cubic Si (Fd3̄m, no. 227), Li_i at the Lomer dislocation, Burgers vector 1/2⟨110⟩, line along ⟨110⟩, glide plane (001), core structure: 5/7 ring, one defect per 15.4 Å of line
functional: HSE06 on r2SCAN geometries
remark: the same calculation in r2SCAN missed its lab check; the crystal between the cell's cores is strongly sheared
binding energy to the dislocation (positive if they attract, Fermi level 0.23 eV above the valence band): 0.37 eV
binding energy to the dislocation (positive if they attract, Fermi level 0.93 eV above the valence band): 0.37 eV

a-InGaZnO₄ surface at a coverage of 6.9 OH/nm², band of the bend of OH bonded to In and Zn (the higher in wavenumber of 2 such; one mode per cell) at the reacting site before the step O-H* + O-SiH2(NEt2)* → (O)2SiH2* + HNEt2 (earlier: SiH2(NEt2)2 binds at O-H and loses NEt2 as HNEt2), simulation cell of 1.2 nm²
functional: rev-vdW-DF2
remark: not checked against measurements; one small patch, and a learned potential made the glass
infrared intensity (per cell, field normal to the surface): 0.8 km/mol